[PET-OMAD-S (machine-learned potential)] monoclinic SnGa₂Y₃Ge (space group No. 8): formation enthalpy = -0.78 eV atom⁻¹
[DFT (PBEsol)] tetragonal SnAg₃Pd₁₂ (space group No. 123): formation enthalpy = -0.14 eV atom⁻¹
[rev-vdW-DF2] rhombohedral BiSbSe₂Te (space group No. 166): formation enthalpy = -0.24 eV atom⁻¹
[MACE-MPA-0 (machine-learned potential)] orthorhombic GaAlB₄ (space group No. 71): formation enthalpy = 0.21 eV atom⁻¹
[MS1] cubic SnAuSb (space group No. 198) (remark: doubtful: it includes the strain energy of another functional's geometry): formation enthalpy = -0.22 eV atom⁻¹
[r2SCAN meta-GGA] MnPdTe (space group R3m) (remark: doubtful: it includes the strain energy of another functional's geometry): formation enthalpy = -0.44 eV atom⁻¹
[RPA@r2SCAN] rhombohedral GeSnO₃ (space group No. 160): formation enthalpy = -1.48 eV atom⁻¹
[HSE06 hybrid DFT] tetragonal magnesium indium selenide (space group No. 111): formation enthalpy = -0.89 eV atom⁻¹